Calculated properties

P4132 Ta3Al2C(110) on P-4m2 AlGaAs2(100) [zincblende (110)] by r2SCAN+rVV10 with HSE06 band edges (remark: this method failed a lab check: a barrier's change between two metals on one substrate) -> electron barrier 0.92 eV, hole barrier 0.83 eV
MoSi2-type TaNi$_{2}$(110)/rhombohedral RbYS$_{2}$(10$\bar{1}$4) stack by r2SCAN+rVV10 with HSE06 band edges (remark: this method failed a lab check: a barrier's change between two metals on one substrate) -> electron barrier 0.68 eV, hole barrier 2.54 eV
Si(100) with a GdSi overlayer, with Se segregated at the interface by r2SCAN with HSE06 band edges (remark: this method failed its lab check; 4f levels left out) -> electron barrier 0.33 eV, hole barrier 0.79 eV
orthorhombic VB(010)/wurtz-stannite Cu$_{2}$MgSiS$_{4}$(010) stack by r2SCAN+rVV10 with HSE06 band edges (remark: this method failed a lab check: a barrier's change between two metals on one substrate) -> electron barrier 1.70 eV, hole barrier 1.41 eV
Ca-terminated CaSnO$_{3}$(010) (orthorhombic perovskite type) covered by Ir(111) by r2SCAN+rVV10 with HSE06 band edges -> electron barrier 0.88 eV
InGaAs$_{2}$(001) with a TaV$_{2}$ overlayer by r2SCAN with HSE06 band edges (remark: this method failed its lab check) -> electron barrier -0.01 eV, hole barrier 0.53 eV
hexagonal Ti(10$\bar{1}$0)/rhombohedral RbLaSe$_{2}$(10$\bar{1}$4) stack by r2SCAN+rVV10 with HSE06 band edges (remark: this method failed a lab check: a barrier's change between two metals on one substrate) -> electron barrier 0.34 eV, hole barrier 2.53 eV
Pt2Si on Si(111), with segregated Mg by r2SCAN with HSE06 band edges (remark: this method failed its lab check) -> electron barrier 0.48 eV, hole barrier 0.64 eV
hexagonal Hf$_{5}$Si$_{3}$(10$\bar{1}$0)/zircon-type HfSiO$_{4}$(101) stack by r2SCAN+rVV10 with HSE06 band edges (remark: this method failed a lab check: a barrier's change between two metals on one substrate) -> electron barrier 1.99 eV, hole barrier 5.30 eV
Ge(100) with a PdSi overlayer by r2SCAN with HSE06 band edges -> electron barrier 0.65 eV, hole barrier 0.00 eV
Cmcm Pd3S(001) on I222 Ag2BaSnS4(100) by r2SCAN+rVV10 with HSE06 band edges (remark: this method failed a lab check: a barrier's change between two metals on one substrate) -> electron barrier 1.16 eV, hole barrier 0.16 eV
amorphous Al$_{0.6}$Be$_{0.4}$O$_{1.3}$/4H-SiC interface by r2SCAN with hybrid band edges (remark: a learned potential made the glass; this method failed a lab check: barrier for electrons) -> electron barrier 1.358 eV
AlGaN$_{2}$(000$\bar{1}$) with an Ir overlayer by r2SCAN with HSE06 band edges (remark: this method failed its lab check) -> electron barrier 1.85 eV, hole barrier 2.33 eV
tetragonal ZrSiSe(001)/C-type Lu$_{2}$O$_{3}$(100) stack by r2SCAN+rVV10 with HSE06 band edges (remark: this method failed a lab check: a barrier's change between two metals on one substrate) -> electron barrier 2.37 eV, hole barrier 3.34 eV
Ga$_{2}$AsP(110) with a WC overlayer by r2SCAN with HSE06 band edges (remark: this method failed a lab check: a barrier's change between two contacts on one III–V crystal; this method failed a lab check: a barrier's change between two nitrides or other such compounds on Si or Ge) -> electron barrier 1.04 eV, hole barrier 0.77 eV
fluorite-type DyH$_{2}$(111)/palmierite-type Sr$_{3}$V$_{2}$O$_{8}$(0001) stack by r2SCAN+rVV10 with HSE06 band edges (remark: this method failed a lab check: a barrier's change between two metals on one substrate; 4f levels left out) -> electron barrier 0.52 eV, hole barrier 4.71 eV